Calculations on Ni2Pt (No. 164) with DFT-PBEsol yield a V/N of 12.3 Å³ per atom.
With DFT-HSE06, we obtain for Ag3NbS3Se (No. 160) a V/N of 29.1 Å³ per atom.
With DFT-r2SCAN, we obtain for NiAgAl2 (Fm-3m) a V/N of 13.8 Å³ per atom.
With DFT-PBEsol, we obtain for Sc5Co4Ge (No. 123) a V/N of 15.3 Å³ per atom.